DFT results

crystal	symmetry	case	method	result
Ti2TaMoNb2C6	C2	-1.5% biaxial strain in the (001) plane	HSE06	volume 10.3 Å³ per atom
FrFeF6	#148	cell parameters taken from FrOsF6	SCAN+rVV10	largest single-site spin moment (m_max) 2.384 μB